With LDA, we obtain for GeSiN2O (space group P21) a CBM effective mass of 0.44 m₀.

With GFN1-xTB (tight binding), we obtain for ordered Ge0.125Si0.875C (space group P3m1) a CBM effective mass of 0.60 m₀.

With r²SCAN, we obtain for cubic barium zirconate (space group Pm-3m) a CBM effective mass of 0.50 m₀.

With GLLB-SC, we obtain for Al4Te2SeS (space group P3m1) (remark: doubtful) a CBM effective mass of 0.46 m₀.

With PBEsol, we obtain for ScPb2NbO6 (scandium lead niobium oxide) (space group Pmm2) (remark: doubtful) a CBM effective mass of 0.90 m₀.

With BLYP, we obtain for Ag2MgSiS4 (space group I-4) a CBM effective mass of 0.22 m₀.

With PBE, we obtain for SnSi2O6 (space group C222) (at 5 GPa) a CBM effective mass of 0.65 m₀.

With PBE, we obtain for Ge2ZrTiO8 (space group P2) a CBM effective mass of 1.67 m₀.

Calculations on Sr2ZrTiO6 (strontium zirconium titanium oxide) (space group Amm2) (at 2 GPa) with PBEsol (remark: doubtful) yield a CBM effective mass of 2.54 m₀.

Calculations on Sn2SbS2Br3 (space group Cmc21) with TASK yield a CBM effective mass of 0.43 m₀.

Calculations on YScAl2N4 (yttrium scandium aluminum nitride) (space group R-3m) with WC yield a CBM effective mass of 0.33 m₀.

Calculations on PbZnS2 (space group R-3m) with RPBE (remark: doubtful: the gap is so narrow that the bands may be inverted) yield a CBM effective mass of 0.21 m₀.

With PBE, we obtain for ordered Ge0.25Si0.75O2 (space group Cmmm) (-1.5% biaxial strain in the (001) plane) a CBM effective mass of 0.43 m₀.

Calculations on Rb2GeSe3 (space group C2/m) with LDA yield a CBM effective mass of 0.88 m₀.

Calculations on K2Au4CdS4 (potassium gold cadmium sulfide) (space group Ibam) (+1.5% biaxial strain in the (010) plane, other dimensions held) with PBE yield a CBM effective mass of 0.55 m₀.

Calculations on Al6Se5S (space group Cm) with PBE+D3 (remark: doubtful) yield a CBM effective mass of 0.44 m₀.